First-principles data

Within hybrid DFT (HSE06), a Pd dopant on a Ga site (PdGa) in zincblende GaAs (net magnetization 2 μB (q = +1), 3 μB (q = 0)) (remark: the spin is unsure; such energies were too low in their lab check) is found to have a vertical PL energy, conduction band electron captured by the defect at q = +1 of 1.18 eV, an optical ionization energy (vertical) for electron detrapping from charge 0 of 1.33 eV and a vertical photoionisation energy for hole release from charge state +1 of 0.17 eV.
A C dopant on an O site (CO) in hexagonal La2O3 (P-3m1, trigonal) (μ_tot(q = +3) = 1 μB, μ_tot(q = +2) = 2 μB, q = +3 in a metastable atomic configuration) was studied in DD-r²SCAN (remark: one charge is never the lowest (negative U); the host also self-traps holes; such values missed their lab check), where its vertical transition energy for radiative hole capture, initial charge state +2 equals 1.08 eV and its vertical photoionisation energy for hole release from charge state +3 equals 3.56 eV.
A vacancy–Sn defect pair (VIn–SnIn) in bixbyite In2O3 (at In sites with 6 O neighbors (average 2.18 Å) and 6 O neighbors (average 2.19 Å), spin moment 1 μB in the -1 charge state and 0 μB in the -2 charge state, with the -2 charge state in a metastable structure) was studied in DD-r²SCAN (remark: one charge is never the lowest (negative U); the host also self-traps holes; such values missed their lab check), where its vertical transition energy for radiative hole capture, initial charge state -2 equals 1.13 eV and its vertical photoionisation energy for hole release from charge state -1 equals 3.38 eV.
A C dopant on an O site (CO) in MgO (Fm-3m, cubic) (net magnetization 1 μB (q = -1), 0 μB (q = -2)) was studied in hybrid DFT (HSE06) (remark: such energies were too low in their lab check), where its vertical PL energy, conduction band electron captured by the defect at q = -1 equals 0.54 eV, its optical ionization energy (vertical) for electron detrapping from charge -2 equals 2.82 eV, its vertical transition energy for radiative hole capture, initial charge state -2 equals 3.71 eV and its vertical photoionisation energy for hole release from charge state -1 equals 6.00 eV.